First-principles data

compound	system	functional	remark	C_Q (e²qQ/h) of ¹⁷O [MHz]	asymmetry parameter η of the electric field gradient tensor
a-InGaZnO$_4$ (cooling rate 3 K/ps)	O atom (bonded to 2 Ga and 1 Zn; 3.04 Å from the defect) at interstitial H (charge +1; as a hydroxyl; nearest metals Ga at 2.3 Å, Ga at 2.4 Å, In at 2.6 Å, Ga at 3.0 Å and Ga at 3.0 Å)	r2SCAN	such values missed their lab check; a learned potential made the glass	5.32	0.25